formula & symmetry & method & result \\
\hline
Sn$_{5}$Ca & P6/mmm, #191 & r2SCAN meta-GGA & mean Bader charge on calcium atoms 1.37 e; mean Bader charge on tin atoms -0.27 e \\
ReLa$_{6}$O$_{12}$ & R$\bar{3}$, #148 & r2SCAN meta-GGA & mean Bader charge on lanthanum atoms 2.13 e; mean Bader charge on rhenium atoms 2.84 e; mean Bader charge on oxygen atoms -1.30 e \\
thallous carbonate (Tl$_{2}$CO$_{3}$) & C2/m, #12 & r²SCAN+rVV10 & mean Bader charge on thallium atoms 0.76 e; mean Bader charge on carbon atoms 2.31 e; mean Bader charge on oxygen atoms -1.28 e \\
C$_{23}$H$_{13}$Cl$_{2}$NO & P$\bar{1}$, #2 & r²SCAN+rVV10 & mean Bader charge on carbon atoms 0.07 e; mean Bader charge on hydrogen atoms 0.11 e; mean Bader charge on oxygen atoms -1.20 e; mean Bader charge on nitrogen atoms -1.34 e; mean Bader charge on chlorine atoms -0.24 e \\